DFT results

Ti$_{2}$WNbO$_{8}$ in Cm, #8 | GGA-PBEsol (remark: doubtful: the cell isn't fully relaxed) | S-wave velocity of the polycrystalline material: 3.496 km s⁻¹ | elastic Debye temperature θ$_{D}$: 506.0 K
Ni$_{4}$ErY$_{3}$Sb$_{4}$ in P-43m, #215 | PET-OMat-S (machine-learned potential) | S-wave velocity of the polycrystalline material: 2.826 km s⁻¹ | elastic Debye temperature θ$_{D}$: 336.5 K
Cs3LaLu2S6 in C2/m | PET-OMat-S (machine-learned potential) | S-wave velocity of the polycrystalline material: 2.149 km s⁻¹ | elastic Debye temperature θ$_{D}$: 229.4 K
orthorhombic Mg$_{3}$TeSe$_{2}$ in Cmc2$_{1}$ | MACE-MPA-0 (machine-learned potential) | S-wave velocity of the polycrystalline material: 2.174 km s⁻¹ | elastic Debye temperature θ$_{D}$: 235.6 K
trigonal Ba$_{2}$SrTi$_{3}$O$_{9}$ in P3m1 | MACE-MPA-0 (machine-learned potential) | S-wave velocity of the polycrystalline material: 3.137 km s⁻¹ | elastic Debye temperature θ$_{D}$: 442.1 K
rhombohedral Li$_{2}$TaNbO$_{6}$ in R3 | GGA-PBE | S-wave velocity of the polycrystalline material: 3.445 km s⁻¹ | elastic Debye temperature θ$_{D}$: 513.9 K
cubic InGa$_{3}$Sb$_{4}$ in P$\bar{4}$3m | LDA (remark: doubtful) | S-wave velocity of the polycrystalline material: 1.738 km s⁻¹ | elastic Debye temperature θ$_{D}$: 188.8 K
rhombohedral Na$_{2}$TaNbO$_{6}$ in R3 | GGA-PBE | S-wave velocity of the polycrystalline material: 2.718 km s⁻¹ | elastic Debye temperature θ$_{D}$: 380.9 K
monoclinic LaLuSc$_{2}$Al$_{4}$O$_{12}$ in C2/m | MACE-MPA-0 (machine-learned potential) | S-wave velocity of the polycrystalline material: 4.008 km s⁻¹ | elastic Debye temperature θ$_{D}$: 590.6 K
cubic K$_{2}$MgZnF$_{6}$ in Fm$\bar{3}$m | GGA-PBE | S-wave velocity of the polycrystalline material: 3.259 km s⁻¹ | elastic Debye temperature θ$_{D}$: 451.9 K
monoclinic Hf$_{6}$Al$_{2}$CN in C2/m | PET-OMAD-S (machine-learned potential) | S-wave velocity of the polycrystalline material: 2.658 km s⁻¹ | elastic Debye temperature θ$_{D}$: 343.6 K
Ta3NbN4O4 in Cm | MACE-MPA-0+D3(BJ) (machine-learned potential) | S-wave velocity of the polycrystalline material: 2.810 km s⁻¹ | elastic Debye temperature θ$_{D}$: 393.5 K
orthorhombic PtPd$_{3}$Si$_{2}$Ge$_{2}$ in Cmc2$_{1}$ | PET-OMat-S (machine-learned potential) | S-wave velocity of the polycrystalline material: 2.335 km s⁻¹ | elastic Debye temperature θ$_{D}$: 310.0 K
PdPt3 in Pm-3m | MACE-MPA-0 (machine-learned potential) | S-wave velocity of the polycrystalline material: 1.764 km s⁻¹ | elastic Debye temperature θ$_{D}$: 237.7 K
Cd2Zn8Te5SSe4 in Pm | PET-OMat-S (machine-learned potential) | S-wave velocity of the polycrystalline material: 1.953 km s⁻¹ | elastic Debye temperature θ$_{D}$: 215.7 K
rhombohedral Al$_{3}$In$_{3}$WO$_{12}$ in R3 | MACE-MPA-0 (machine-learned potential) | S-wave velocity of the polycrystalline material: 2.118 km s⁻¹ | elastic Debye temperature θ$_{D}$: 318.6 K